compound & space group & system & functional & E_vac − E_F [eV] \\
\hline
Ga₆AgCa (112) & P4/mmm & - & r2SCAN & 4.25 \\
Sc2GeTe & R-3m & (10-14) surface & r2SCAN & 4.19 \\
Sc₆Te₂S (104̄) & P2₁/c & - & r2SCAN & 3.32 \\
Nb₂ScO₆ (111̄) & P2₁/c & - & r2SCAN & 4.41 \\
InCa (110) & Pm3̄m & - & r²SCAN+rVV10 & 3.21 \\
CaAg3Ga2 & Cmmm & (100) surface & r2SCAN & 3.98 \\
In₈NiSc₂ (113) & P4/mmm & non-spin-polarized & r2SCAN & 4.17 \\
Hf4ZnN2 & Cmcm & (023) surface & r²SCAN+rVV10 & 3.61 \\
Ta5Ga3 & I4/mcm & (001) surface & r2SCAN & 4.06 \\
Mo₂WO₆ (011) & P2₁/c & - & r2SCAN & 4.90 \\
HoPtSb & F-43m & (100) surface & r²SCAN+rVV10 & 3.84 \\
Sr2RhHfO6 & P21/c & (112) surface & r2SCAN & 5.18 \\